Computed values

| crystal | symmetry | case | method | remark | result |
|---|---|---|---|---|---|
| tetragonal iron gallium carbide (Fe6Ga2C) | P4/mmm | - | PBEsol | - | density of states within about 0.4 eV of the Fermi level 0.829 states/eV per atom; spin polarisation near the Fermi level -47.35 %; largest spin moment on one atom 2.219 μB |
| hexagonal tungsten molybdenum nitride (WMo3N4) | P-6m2 | O_N (next to 3 Mo and 3 W), 6.25% O | PBEsol | - | density of states within about 0.4 eV of the Fermi level 0.425 states/eV per atom |
| C54-titanium disilicide | - | Va_Ti^{×}, 36-atom cell | r2SCAN | - | density of states within about 0.4 eV of the Fermi level 0.381 states/eV per atom |
| orthorhombic La-Au compound LaAu2 | Imma | Va_Au^{×}, 24-atom cell | SCAN | - | density of states within about 0.4 eV of the Fermi level 0.695 states/eV per atom |
| beta-AuTi3 | - | Zn_Au, 1 in 8 | PBEsol | - | density of states within about 0.4 eV of the Fermi level 1.080 states/eV per atom |
| tetragonal Zr-Ir compound Zr2Ir | I4/mcm | Si_Ir, 1 in 8 | LDA | - | density of states within about 0.4 eV of the Fermi level 1.167 states/eV per atom |
| TaNbVN3 | P3m1 | neutral Nb-on-V antisite, 24-atom cell | LDA | - | density of states within about 0.4 eV of the Fermi level 0.144 states/eV per atom |
| rhombohedral elemental antimony | R-3m | - | LDA | doubtful | density of states within about 0.4 eV of the Fermi level 0.171 states/eV per atom |